Simulation summary

tetragonal AlKSe$_2$ (I4/mcm, no. 140) / PBEsol / mass density: 3.660 g/cm³ / mean NN distance: 2.619 Å / unit-cell parameter a: 7.966 Å / c lattice constant: 6.406 Å / average of the 10 shortest interatomic distances from the K site: 3.353 Å
tetragonal AgZrGe$_2$ (P4/nmm, no. 129) / PBEsol / mass density: 8.151 g/cm³ / mean NN distance: 2.744 Å / unit-cell parameter a: 3.851 Å / c lattice constant: 9.462 Å / average of the 8 shortest interatomic distances from the Ag site: 2.726 Å
orthorhombic AuLaSe$_2$ (Pnnm, no. 58) / HSE06 / mass density: 7.119 g/cm³ / mean NN distance: 2.589 Å / unit-cell parameter a: 6.589 Å / lattice parameter b: 7.583 Å / c lattice constant: 4.611 Å / average first-shell bond length around the Se site: 2.440 Å
CaAuAg (Imma) / r2SCAN / mass density: 8.870 g/cm³ / mean NN distance: 2.979 Å / unit-cell parameter a: 5.593 Å / lattice parameter b: 5.751 Å / c lattice constant: 8.030 Å / average of the 6 shortest interatomic distances from the Au site: 2.850 Å
rhombohedral Al$_3$Lu$_4$N$_7$ (R3m, no. 160) / PBEsol / mass density: 9.445 g/cm³ / mean NN distance: 2.205 Å / unit-cell parameter a: 3.158 Å / c lattice constant: 53.69 Å / average of the 6 shortest interatomic distances from the Lu site: 2.294 Å
orthorhombic CuVTiTa (Ama2, no. 40) / r2SCAN / mass density: 9.581 g/cm³ / mean NN distance: 2.514 Å / unit-cell parameter a: 4.857 Å / lattice parameter b: 7.015 Å / c lattice constant: 6.985 Å / mean separation ⟨d⟩ between titanium and its 14 closest neighbors: 2.859 Å
tetragonal MnLuNO (P4/mmm, no. 123) / r2SCAN (remark: not the ground state) / mass density: 8.849 g/cm³ / mean NN distance: 2.213 Å / unit-cell parameter a: 3.320 Å / c lattice constant: 4.426 Å / average of the 6 shortest interatomic distances from the Mn site: 2.303 Å
Cu2CaGeSe4 (I-42m) / r2SCAN / mass density: 4.813 g/cm³ / mean NN distance: 2.455 Å / unit-cell parameter a: 6.150 Å / c lattice constant: 10.14 Å / average of the 4 shortest interatomic distances from the Ca site: 2.856 Å
monoclinic Zn$_4$AsPN$_6$ (Cm, no. 8) / r2SCAN / mass density: 5.702 g/cm³ / mean NN distance: 1.795 Å / unit-cell parameter a: 5.511 Å / lattice parameter b: 9.457 Å / c lattice constant: 5.046 Å / cell angle beta (conventional cell): 90.32 deg
monoclinic Sn$_3$ZnLi$_2$Ti$_6$ (C2/m, no. 12) / PBEsol / mass density: 5.961 g/cm³ / mean NN distance: 2.795 Å / unit-cell parameter a: 10.12 Å / lattice parameter b: 5.658 Å / c lattice constant: 7.039 Å / cell angle beta (conventional cell): 92.78 deg
monoclinic TiMo$_2$S$_5$Se (Cm, no. 8) / r2SCAN+rVV10 / mass density: 4.656 g/cm³ / mean NN distance: 2.400 Å / unit-cell parameter a: 13.22 Å / lattice parameter b: 3.265 Å / c lattice constant: 8.456 Å / cell angle beta (conventional cell): 110.5 deg
Au4InSn3 (Pmm2) / r2SCAN / mass density: 11.52 g/cm³ / mean NN distance: 2.832 Å / lattice parameter b: 5.636 Å / average of the 6 shortest interatomic distances from the In site: 2.858 Å
rhombohedral CaBa$_2$B$_2$O$_6$ (R-3m, no. 166) / r2SCAN / mass density: 4.720 g/cm³ / mean NN distance: 1.726 Å / unit-cell parameter a: 5.495 Å / c lattice constant: 17.45 Å / average of the 6 shortest interatomic distances from the Ca site: 2.308 Å
cubic Mg$_6$GeO$_8$ (Fm-3m, no. 225), (001) plane strained biaxially by -4.5% / r2SCAN / mass density: 4.163 g/cm³ / mean NN distance: 1.949 Å / shortest O–neighbor distance in the first coordination shell: 1.876 Å / longest O–neighbour distance in the first coordination sphere: 2.166 Å / lattice strain Δd/d$_0$ of the (001) planes: 3.320 %
RaTe2 (C2/c) / r2SCAN / mass density: 5.977 g/cm³ / mean NN distance: 3.091 Å / unit-cell parameter a: 10.96 Å / lattice parameter b: 5.424 Å / c lattice constant: 10.20 Å / cell angle beta (conventional cell): 118.2 deg
hexagonal NiS / PBEsol / mass density: 5.914 g/cm³ / mean NN distance: 2.340 Å / unit-cell parameter a: 3.405 Å / c lattice constant: 5.075 Å / average of the 6 shortest interatomic distances from the Ni site: 2.340 Å; vs observed: density 5.5 g/cm³ (NiAs type), a = 9.62 Å (β, hexagonal)